cubic La3Rh4Sn4 (I-43m, #217) / r²SCAN / calculated band gap E_g 0.00 eV
triclinic C2H16N2Na4O16P4Zn (P-1, #2) / r2SCAN+rVV10 / density of states effective mass for electrons 0.61 m0 / effective density of states at the conduction band edge at room temperature 1.2e+19 cm⁻³ / energy separation to the next conduction band 0.71 eV / effective mass of a hole (m*_h) 14 m0 / effective hole mass for density of states calculations 9.0 m0 / hole effective density of states (Nv) at room temperature 6.8e+20 cm⁻³
tetragonal Rb2BaOs2O7 (I4/mmm, #139), Mössbauer signal from 189Os nuclei / r²SCAN / isomer shift δ at the Os site referred to the iridium-189 source 0.35 mm/s
Y5Sc4Ir4 (I4/m) / r²SCAN / spectral position of the reflectivity minimum 520 nm / reflectivity at the dip wavelength 43 %
orthorhombic CeRhSb (Pnma, #62) / r²SCAN / avg. Bader charge (Ce) 1.47 e / avg. Bader charge (Rh) -0.99 e / avg. Bader charge (Sb) -0.47 e
C6H3Cl2OTl (P21/c) / r2SCAN+rVV10 / C 2p PDOS per atom integrated over occupied states 2.7 / C 2p-band center vs. VBM (occupied states) -5.28 eV / O 2p PDOS per atom integrated over occupied states 4.7 / O 2p-band center vs. VBM (occupied states) -3.75 eV / Cl 3p PDOS per atom integrated over occupied states 5.0 / Cl 3p-band center vs. VBM (occupied states) -3.89 eV
K3LaAc2S6 (C2/m) / r²SCAN / r2SCAN gap without SOC 3.14 eV
tetragonal Li2ZnSiTe4 (I-4, #82) / r2SCAN+rVV10 / Te 5p-band center vs. VBM (occupied states) -1.90 eV
orthorhombic Sc4O (Cmce, #64) / r²SCAN / heat of formation -1.27 eV per atom
orthorhombic Ge2O3(SO4) (Pmn21, #31) / HSE06 / calculated smallest direct band-gap energy E_g,dir 5.50 eV / calculated energy gap including spin-orbit interaction 5.44 eV
triclinic K2Co2PaO6 (P1, #1) / HSE06 / calculated smallest direct band-gap energy E_g,dir 2.90 eV / calculated energy gap including spin-orbit interaction 2.26 eV
Cu5Mn2(PO4)4(OH)2 (P-1) / r2SCAN+U / P 3p PDOS per atom integrated over occupied states 1.0 / P 3p-band center vs. VBM (occupied states) -5.91 eV / O 2p PDOS per atom integrated over occupied states 5.1 / O 2p-band center vs. VBM (occupied states) -3.81 eV